Calculated properties

At the GW (G0W0 from PBE) level, cubic antiperovskite Ca3NP shows a computed smallest direct gap of 1.357 eV.